DFT results

| Compound | Symmetry | System | Theory | Remark | Result |
|---|---|---|---|---|---|
| wurtzite GaN | P63mc | Sn on Ga's site next to a vacancy of N, in its lowest form at each charge | DD-r2SCAN | not checked against measurements | (1+/0) level relative to the valence band maximum 2.88 eV; ∂(ε(+1/0) − E_VBM)/∂P -4 meV/GPa; pressure coefficient of the depth of the (+1/0) charge transition level below the conduction band edge 42 meV/GPa |
| orthorhombic Hf₀.₅Zr₀.₅O₂ thin film between (111)-oriented TiN electrodes | - | Hf atom (bonded to 4 O at 2.00 to 2.17 Å, 1 H at 2.24 Å and 1 Ti at 2.96 Å; bonded to the added H; 2.8 Å into the orthorhombic Hf0.5Zr0.5O2 from the electrode's outer plane that the polarization points away from) at interstitial H (1.8 Å into the orthorhombic Hf0.5Zr0.5O2 from the electrode's outer plane that the polarization points away from) in a stack | r2SCAN | one small model of the interface; the stack's own moments are left out | Bader charge on Hf in the ground state 1.96 e; screening charge (electrons gained) on the core-hole atom in bands within roughly 1 eV of EF 0.39 |
| single In adatom on a WSe₂ monolayer | - | - | HSE06//r2SCAN+rVV10 | the same calculation in r2SCAN+rVV10 missed its lab check on barriers | minimum activation energy for surface diffusion by hopping 0.067 eV |
| one O atom on free-standing graphene with a six-atom hole (one ring) whose 6 rim atoms are replaced by O | - | - | r2SCAN+rVV10 | barely checked against measurements | Eb (most stable site, vs. free atom, positive when bound) 3.37 eV; ΔE relative to ½ O₂, deepest site -0.57 eV; deepest-site energy referenced to an adatom on the defect-free sheet -1.58 eV |
| (OH + H)/Si₀.₅Ge₀.₅(100) (Si–OH and Ge–H on each dimer, alternate sides of the row) | - | surface Si atom (bonded to O and Ge, and to F and Cl of the adsorbate; 0.5 Å above the adsorbate-free surface's top heavy atom) beside reacted ClF3 (split into Cl (on Si) and 3 × F (on Si)), coverage 0.82 per nm² | HSE06 ΔSCF on r2SCAN+rVV10 geometries | one random arrangement of the alloy; other products may be lower | Si 2p3/2 BE (vs. E_vac of the adsorbate-free surface, one-point calibration to experiment) 107.01 eV; Si 2p3/2 relative binding energy (substrate line set to zero) 3.28 eV |
| wurtzite aluminium nitride | P6₃mc, no. 186 | B-B pair (B_Al–B_Al), charge +1, C1 symmetry, local vibrational mode: the 2nd highest of 2 | RPBE at r2SCAN's lattice | - | harm. freq. 968 cm^-1 |
| ordered Hf₀.₅Zr₀.₅O₂ | Pc, no. 7 | Si incorporated on the Hf sublattice, net spin 1 μB at charge -1 and 0 μB at charge -2 | HISS | such values missed their lab check | vertical optical ionization energy, electron to the conduction band, initial charge state -2 2.20 eV |
| zinc blende gallium monoarsenide | - | As-B pair (As_Ga–B_Ga), charge 0, Cs symmetry, local vibrational mode: the 3rd highest of 3 | r2SCAN | - | harm. freq. 479 cm^-1; vibrational wavenumber in the harmonic approximation using a cell with 64 sites and a single k point 473 cm^-1; harmonic local-mode frequency with boron-10 substituted for the defect's boron-11 atom 500 cm^-1 |
| originally adsorbate-free bixbyite Y₂O₃(111) following oxygen-to-bromine exchange (1.5 O removed per nm², 2 Br added per O removed) | - | removal of one surface atom as YBr3(g), 1.94 nm² cell | RPBE//r2SCAN+rVV10 | not checked against measurements; an upper bound | energy required for removal at the least strongly held site found, any ligands being taken from the surface 5.24 eV |
| amorphous InGaZnO4 (cooled at 3 K/ps) | - | O atom (bonded to 2 In and 1 Ga; to 2 In and 2 Ga without the defect; 2.98 Å from the defect) at an O vacancy holding one H (charge +1; as H on metal; the missing O was bonded to 1 In, 1 Ga and 1 Zn; nearest metals Ga at 1.9 Å, Zn at 1.9 Å, In at 2.2 Å, Ga at 3.5 Å and Ga at 3.5 Å) | r2SCAN | not checked against measurements; a learned potential made the glass; without the cell's charged background, about 0.2 eV higher per unit of positive charge; with the core hole its sign may differ | O 1s BE shift (initial state only) vs. mean O BE of the defect-free film 0.33 eV; initial-state O 1s core-level shift (CLS) from the same atom's binding energy in the pristine structure -0.10 eV |
| CH₃* on Si-terminated NbSi₂(101̄2) precovered by N(CH₃)₂* at 3.9 nm⁻² | - | 1.53 nm² cell | r2SCAN+rVV10//rev-vdW-DF2 | the same calculation in rev-vdW-DF2 missed its lab check on clean surfaces | E_ads (negative if bound) -2.16 eV; ΔE_ads relative to the clean surface (positive = weaker adsorption) 0.36 eV |
| yttrium aluminum garnet (Y₃Al₅O₁₂) | - | Ir incorporated on the Y sublattice, in the growth that favours it most, with chemical potentials relative to the elements of 0 eV for Ir and -7.94 eV for Y | r2SCAN with HSE06 band edges | the defect may not keep this charge in a larger cell; an unsure finite-size correction; not checked against measurements | formation energy E_f of the defect with charge +4 for a Fermi level at the top of the valence band -1.32 eV |